Simulation summary

1. Zn3Cs2O4 in Ibam, orthorhombic, temperature: 300 K: DFT-r2SCAN cubic anharmonic force as a percentage of the harmonic force at classical thermal displacements 24, percentage share of four-phonon interactions in the scattering of heat-conducting phonons 12, percentage contribution of tunneling to thermal conductivity 14
2. PdPS in Pbcn: r²SCAN + spin-orbit coupling (remark: The undoped crystal's own electrons and holes change the coefficient by 10 μV/K or more up to 10¹⁹ per cm³ at 900 K, and the second set's often at heavier doping and lower temperature too. Those values, of which some even have their sign reversed, hang on the gap, and on giving electrons and holes the same relaxation time. r2SCAN usually makes a gap too narrow. HSE06 gives these bands a gap of 1.80 eV) Seebeck coefficient at zero doping and 600 K with 1/τ(E) ∝ DOS(E) -734 μV/K, Seebeck coefficient at zero doping and 900 K with 1/τ(E) ∝ DOS(E) -479 μV/K
3. Al4Pt3IrLa2 in P-4m2, tetragonal: DFT-r2SCAN phonon energy at which the cumulative resistivity at 77 K reaches 50% of its total 9.2 meV
4. La4Ti3O12 in R-3, holes: HSE06 + spin-orbit coupling Seebeck coefficient (1e+18 cm⁻³ doping, 300 K) 679 μV/K, Seebeck coefficient (1e+19 cm⁻³ doping, 300 K) 482 μV/K, Seebeck coefficient (1e+20 cm⁻³ doping, 300 K) 294 μV/K, Seebeck coefficient (1e+21 cm⁻³ doping, 300 K) 136 μV/K